Calculated properties

Compound; System; Functional; Remark; Surface energy referenced to the bulk and molecular H2 [J/m²]
silicon-I; (111) slab, 18.9 Å thick hydrogen-passivated film; AM05; doubtful: it includes the strain energy of another functional's geometry; 0.136